monoclinic La3Y2Se6 [#12] was studied in LDA, where its density of states within about 0.4 eV of the Fermi energy equals 0.358 states/eV per atom.
orthorhombic Y3Sc4N7 [#71] was studied in HSE06, where its theoretical widest band gap in the vicinity of the Fermi level equals 0.963 eV and its theoretical occupied-unoccupied gap equals 0.963 eV.
rhombohedral InRhF6 [#148] was studied in r2SCAN, where its a-axis lattice constant equals 5.039 Å and its lattice parameter c equals 14.21 Å.
Within r2SCAN, Ni substituting for Ag in Mg4Pt2Ag [R-3m] (1 in 4) is found to have a density of states within about 0.4 eV of the Fermi energy of 0.343 states/eV per atom.
The (110) surface of Mg3Y4Ru2 [P2/m] (3.4 Å film) was studied in HSE06, where its theoretical bandgap energy equals 0.00 eV.
cubic LaPt [#225] was studied in r2SCAN, where its volume per atom equals 27.0 Å³/atom.
The (100) facet of tetragonal VPtGa [#107] (film thickness 9.7 Å) was studied in r2SCAN+SOC, where its specific surface energy equals 2.07 J m⁻².
Within BLYP, the (11-20) surface of Ru2BiO6 [P-31m] (10.4 Å film) (remark: doubtful: it includes the strain energy of another functional's geometry) is found to have a specific surface energy of 0.92 J m⁻².
Within WC, the (11-20) facet of rhombohedral Mg2Zn3S3Te2 [#160] (film thickness 4.1 Å) (remark: doubtful: it includes the strain energy of another functional's geometry) is found to have a specific surface energy of 0.41 J m⁻².
Within WC, the (010) facet of monoclinic ScNbO4 [#15] (film thickness 15.7 Å) (remark: doubtful: the cells may differ in a second way, such as a distortion that only some of them made, so their differences needn't come from the stated change) is found to have an IP of 6.62 eV.
Within TM, a neutral Ta vacancy (site 1 of 2) in Zr3Ta2AlC2 [P3m1] (32-atom cell) is found to have a density of states within about 0.4 eV of the Fermi energy of 0.588 states/eV per atom.
Chlorine-site bromine (Br_Cl) in cubic AcSCl [#216] (substituted fraction x = 1/16) was studied in r2SCAN, where its a-axis lattice constant equals 7.071 Å, its mean distance between the dopant and its 4 nearest neighbours equals 3.127 Å and its change in average atomic volume equals 0.492 %.
A neutral Pd-on-Ni antisite (site 5 of 5) in PtPd2Ni5 [Pmm2] (32-atom cell, from the pure elements) was studied in SevenNet-0 (machine-learned potential), where its ΔE_f equals 0.04 eV.
Within optB88-vdW, the (010) facet of orthorhombic W3Ag [#71] (film thickness 4.4 Å) (remark: doubtful) is found to have a density of states within about 0.2 eV of the Fermi energy of 0.885 states/eV per atom.
A neutral aluminum vacancy (V_Al) (site 1 of 2) in rhombohedral InAlO3 [#146] (calculated in a cell of 40 atoms) was studied in r2SCAN, where its mean outward relaxation of the nearest neighbours around the defect equals 0.154 Å and its maximum atomic displacement in the host lattice equals 0.288 Å.
The (11-20) facet of hexagonal LuPtP [#187] (film thickness 10.1 Å) was studied in PBEsol, where its specific surface energy equals 1.63 J m⁻².